Compound, Symmetry, Case, Method, Result
Ca-Mg-Sn compound CaMg4Sn3, #123, "neutral antisite Ca on the Sn sublattice (8-fold site), 32-atom cell", DFT-r2SCAN, D(E) averaged from about 0.4 eV below to about 0.4 eV above E_F 0.314 states/eV per atom
ruthenium phosphide RuP3, #2, -, HSEsol, calculated band gap 1.90 eV
Mg-Pd-Au compound Mg4Pd5Au, #123, -, DFT-HSE06, calculated band gap 0.00 eV
barium arsenide Ba5As3, #193, -, DFT-PBEsol, D(E) averaged from about 0.4 eV below to about 0.4 eV above E_F 0.436 states/eV per atom